Calculated properties

r2SCAN+rVV10 predicts that an atomically thin sheet of Al₂Se₃ (aluminum selenide) (space group P3m1) (layer count 1) has a ΔEf of -0.92 eV per atom. PET-OMat-S (machine-learned potential) predicts that Ba1 Ge1 Ni1 (space group P4/nmm) has a ΔEf of -0.45 eV per atom. DFT (LDA) predicts that Bi1 Li6 O8 Ta1 (space group Fmm2) (remark: doubtful: it includes the strain energy of another functional's geometry) has a ΔEf of -2.31 eV per atom. PET-OMat-S (machine-learned potential) predicts that Ag1 W6 (space group C2/m) has a ΔEf of 0.34 eV per atom. TM predicts that an atomically thin sheet of Se4 Tl4 Zr1 (space group C2/m) (layer count 1) (remark: doubtful: it includes the strain energy of another functional's geometry) has a ΔEf of -0.63 eV per atom. DFT-HSE06 predicts that Zr2Ta3Ge4 (space group P21/c) (remark: doubtful: it includes the strain energy of another functional's geometry) has a ΔEf of -0.74 eV per atom. DFT (LDA) gives Ag4 Pd1 Zn5 (space group P4/mmm) (remark: doubtful: it includes the strain energy of another functional's geometry) a ΔEf of -0.14 eV per atom. WC gives Ni1 Ru2 Sc3 (space group P4/mmm) (remark: doubtful: it includes the strain energy of another functional's geometry) a ΔEf of -0.58 eV per atom. PET-OMat-S (machine-learned potential) predicts that Ag3 Al1 Au4 (space group P4/mmm) has a ΔEf of -0.16 eV per atom. r2SCAN+D3(BJ) predicts that S2 Sb6 Se2 Te5 (space group C2/m) has a ΔEf of -0.19 eV per atom. DFT (LDA) gives H1 K1 Se3 (space group P1̄) (remark: doubtful: it includes the strain energy of another functional's geometry) a ΔEf of -0.40 eV per atom. DFT-PBEsol gives Ca1 Rh1 Sb2 (space group P4/nmm) a ΔEf of -0.69 eV per atom. MACE-MPA-0 (machine-learned potential) gives Ge3 Si4 Sn5 (space group P3m1) a ΔEf of 0.10 eV per atom. OFR2 predicts that Ag1 Cu3 Pt6 W2 (space group I4mm) (remark: doubtful: it includes the strain energy of another functional's geometry) has a ΔEf of -0.18 eV per atom. DFT-PBEsol predicts that Pb1 Se6 Sn5 (space group C2/m) has a ΔEf of -0.46 eV per atom. DFT-PBEsol gives Ba1 Se1 Te1 (space group Imm2) a ΔEf of -1.29 eV per atom. mBEEF predicts that Al1 Ge2 La1 Ti1 (space group I4̄m2) (remark: doubtful: it includes the strain energy of another functional's geometry) has a ΔEf of -0.64 eV per atom. MACE-MPA-0 (machine-learned potential) gives Mg1 O3 Ru1 (space group P6₃22) a ΔEf of -1.69 eV per atom. DFT-PBEsol predicts that Ru1 Ti3 (space group P4/mmm) has a ΔEf of -0.36 eV per atom. DFT-PBEsol predicts that Ag1 I3 Li2 (space group Cmc2₁) has a ΔEf of -1.03 eV per atom. DFT-HSE06 predicts that MgZrPd2 (space group Fm-3m) (remark: doubtful: it includes the strain energy of another functional's geometry) has a ΔEf of -0.81 eV per atom. DFT-PBEsol predicts that As1 Co1 Mg1 (space group Pnma) has a ΔEf of -0.43 eV per atom. rVV10 predicts that S4 Te1 Zr1 (space group P2/m) has a ΔEf of -0.86 eV per atom. SevenNet-0 (machine-learned potential) predicts that YSc2PtGa3Ge2 (space group Amm2) has a ΔEf of -0.84 eV per atom. PET-OMat-S (machine-learned potential) predicts that Ba2 Bi1 Sb1 Zn1 (space group Cmc2₁) has a ΔEf of -0.76 eV per atom. DFT-PBEsol gives CaAl2Si2-type BaMg₂As₂ (space group P3̄m1) a ΔEf of -0.95 eV per atom. DFT (LDA) predicts that AuAg4In (space group Cmmm) (remark: doubtful: it includes the strain energy of another functional's geometry) has a ΔEf of -0.06 eV per atom. r2SCAN+SOC predicts that MgGa3 (space group Pm-3m) has a ΔEf of -0.04 eV per atom. DFT-r2SCAN predicts that YNi4ZnSn2 (space group R-3m) has a ΔEf of -0.31 eV per atom. r2SCAN+rVV10 gives Y5RhPd4 (space group P4/mmm) a ΔEf of -0.90 eV per atom. MACE-MPA-0 (machine-learned potential) gives Fe4 Nb3 P4 Zr1 (space group Pm) a ΔEf of -0.93 eV per atom. DFT (LDA) gives Ga1 In1 Se1 Te1 (space group P6₃mc) (remark: doubtful: it includes the strain energy of another functional's geometry) a ΔEf of -0.37 eV per atom.